Calculated properties

LAK on r2SCAN geometries run on α-Ga2O3 (R-3c) with Ti/(Ti+Ga) = 3.12% (1.3×10²¹ cm⁻³), periodic charge-neutral dopants, lattice of the undoped crystal from r2SCAN, site point group 1, no spin-orbit coupling (remark: not checked against measurements; another form is close in energy, and other methods may prefer it) finished: mean energy of the third-lowest minority-spin Ti d level in the conduction band (above the valence band edge) = 7.40 eV, bottom of the third-lowest minority-spin Ti d level in the conduction band (above the valence band edge) = 7.27 eV, top of the third-lowest minority-spin Ti d level in the conduction band (above the valence band edge) = 7.53 eV, filling of the third-lowest minority-spin Ti d level in the conduction band = 0.0 %, share on Ti of the third-lowest minority-spin Ti d level in the conduction band = 35 %